Calculated properties

| Compound | Symmetry | Functional | Result |
|---|---|---|---|
| InZnCa4 | C2/c, no. 15 | DFT-r2SCAN | zinc electric field gradient (Vzz) 1.95 ×10²¹ V/m²; zinc electric field gradient (EFG) asymmetry parameter 0.54; Zn quadrupolar coupling constant CQ (absolute value) 5.77 MHz; highest NQR transition frequency for Zn 1.64 MHz; indium electric field gradient (Vzz) 6.57 ×10²¹ V/m²; indium electric field gradient (EFG) asymmetry parameter 0.91 |
| Zn2Mg5Ba | Immm, no. 71 | DFT-r2SCAN | reflectivity (450 nm) 67 %; reflectivity (550 nm) 70 %; reflectivity (633 nm) 72 %; reflectivity (650 nm) 71 % |
| BiInY2 | Cmcm, no. 63 | r2SCAN+rVV10 | volume-specific absorption cross-section σ_abs/V of a small sphere in H₂O (400–700 nm) 15 μm²/μm³; volume-specific absorption cross-section σ_abs/V of a small sphere in H₂O (700–1350 nm) 5.5 μm²/μm³ |
| Zn2BaP2 | Pnma, no. 62 | DFT-r2SCAN | heat of formation -0.84 eV atom⁻¹ |
| PuBa2O3N | Immm, no. 71 | DFT-r2SCAN | electron effective mass along [010] 6.3 m_0; me*[100] 6.7 m_0; electron mass parallel to the c-axis 9.3 m_0 |
| SrVI4 | C2/m | r2SCAN+U+rVV10 | hole effective mass at 3° from the c axis 3.1 m_0; hole effective mass along b 3.3 m_0; hole effective mass mh* at 3° from the (100) normal 16 m_0 |
| AuCsSe2S | C2/c, no. 15 | r2SCAN+rVV10 | m*h (14° off [101]) 0.75 m_0; hole effective mass along b 0.96 m_0; m*h (4° off [10−1]) 1.2 m_0 |
| AgRh4Ca2Sb3 | P-4m2, no. 115 | DFT-r2SCAN | ⟨V_Bader⟩(Ca) 14.2 Å3; ⟨V_Bader⟩(Rh) 22.0 Å3; ⟨V_Bader⟩(Ag) 19.0 Å3; ⟨V_Bader⟩(Sb) 23.6 Å3 |
| PaAgCsS3 | Cmcm, no. 63 | r2SCAN+rVV10 | energy above the hull (EAH) 53 meV per atom; cohesive energy (E_coh) 4.83 eV atom⁻¹; density ρ 5.68 g/cc; formation energy E_f calculated with spin–orbit coupling (SOC) -1.482 eV atom⁻¹ |
| Ba2Ag2Se3 | C2/m | r2SCAN+rVV10 | ∂Eg/∂p 42.3 meV/GPa; calculated ∂Eg/∂(ln V) -1.97 eV; calculated dE_g^dir/d ln V -1.97 eV; hydrostatic bulk modulus 46.6 GPa |
| TaMn4Ru | F-43m | DFT-r2SCAN | Ta local moment 0.04 μB; Ru local moment 0.14 μB |
| Rh2Ni6Mn | C2/m, no. 12 | DFT-r2SCAN | Mn-3d N(EF) per eV per Mn atom 0.56; Ni-3d N(EF) per eV per Ni atom 0.96; Rh-4d N(EF) per eV per Rh atom 0.91 |
| NpCaLiN3 | P2_1/m, no. 11 | DFT-r2SCAN | hole effective mass along b 7.8 m_0; effective hole mass mh parallel to [101] 21 m_0 |
| GaZnAg2Ca | Imm2, no. 44 | DFT-r2SCAN | Ag 4d electron count per atom (filled states) 9.8; mean energy of the filled silver 4d states measured from the Fermi level -5.15 eV; Zn 3d electron count per atom (filled states) 10; mean energy of the filled zinc 3d states measured from the Fermi level -7.54 eV; Ga 4s electron count per atom (filled states) 1.6; mean energy of the filled gallium 4s states measured from the Fermi level -6.03 eV |
| Ca5As3H | P6_3/mcm, no. 193 | DFT-r2SCAN | energy offset between the first and second valence bands 1.48 eV |
| CuYOTe | P4/nmm, no. 129 | DFT-r2SCAN | me* in the ab plane 1.4 m_0; electron mass parallel to the c-axis 0.79 m_0 |
| Mg4Ca3Si4 | Immm, no. 71 | DFT-r2SCAN | magnesium electric field gradient (Vzz) -0.56 ×10²¹ V/m²; magnesium electric field gradient (EFG) asymmetry parameter 0.40; Mg quadrupolar coupling constant CQ (absolute value) 2.71 MHz; highest NQR transition frequency for Mg 0.790 MHz |
| Tl2AgBa3 | Cmmm, no. 65 | DFT-r2SCAN | product of resistivity and electron mean free path along the least favourable axis 42.4 ×10⁻¹⁶ Ω m² |
| Al11Cu9Ni4 | Cmmm, no. 65 | DFT-r2SCAN | nickel electric field gradient (Vzz) 0.51 ×10²¹ V/m²; nickel electric field gradient (EFG) asymmetry parameter 0.37; Ni quadrupolar coupling constant CQ (absolute value) 1.99 MHz; highest NQR transition frequency for Ni 1.02 MHz |
| C2H15MgNO11S | P-1, no. 2 | r2SCAN+rVV10 | electron density-of-states effective mass 8.4 m_0; 300 K effective density of conduction-band states NC 6.1e+20 cm⁻³; energy offset of the second conduction band from the first 0.00 eV; density-of-states mass md* for holes 18 m_0; NV (300 K) 1.9e+21 cm⁻³; energy offset between the first and second valence bands 0.04 eV |
| AuAg4 | C2/m, no. 12 | DFT-r2SCAN | heat of formation -0.04 eV atom⁻¹ |
| AlPtCa | Pnma, no. 62 | DFT-r2SCAN | Pt 5d electron count per atom (filled states) 9.2; mean energy of the filled platinum 5d states measured from the Fermi level -3.59 eV; Al 3p electron count per atom (filled states) 2.4; mean energy of the filled aluminum 3p states measured from the Fermi level -3.03 eV |
| AlZn5 | Cmmm, no. 65 | DFT-r2SCAN | ε1 at 633 nm -32; absorptive part ε2 of the complex permittivity for 633 nm light 4.7 |
| TlTbSe2 | R-3m | r2SCAN+rVV10 | ⟨V_Bader⟩(Tl) 30.4 Å3; ⟨V_Bader⟩(Tb) 17.0 Å3; ⟨V_Bader⟩(Se) 33.6 Å3 |